Calculations on the (110) facet of tetragonal Ti₂CO [I4₁/amd, tetragonal] (film 7.5 angstroms in thickness) with PBEsol+DMFT yield a largest persistent d-electron local moment in the paramagnet of 0.173 Bohr magnetons, a maximum instantaneous local moment of a d shell of 1.551 Bohr magnetons and a quasiparticle mass renormalization of 1.227.